Calculated properties

* tetragonal Pb₃S₂Se (P4/mmm), substitutional Sn impurity at the Pb site (next to 5 S and 1 Se), 1 in every 12 substituted: HSE06 (remark: doubtful: it includes the strain energy of another functional's geometry) substitution energy 0.35 eV
* orthorhombic H₂I₃ (Fdd2), substitutional Te impurity at the I site (site 1 of 2), 1 in every 18 substituted: optPBE-vdW (remark: doubtful: it includes the strain energy of another functional's geometry) substitution energy -0.47 eV
* trigonal HfZr₄NbN₆ (P3m1), substitutional H impurity at the N site (site 6 of 6), 1 in every 18 substituted: optB88-vdW (remark: doubtful: it includes the strain energy of another functional's geometry) substitution energy 2.27 eV
* cubic MgZr₃O (Pm3̄m), substitutional N impurity at the O site, 1 in every 8 substituted: r²SCAN substitution energy 1.38 eV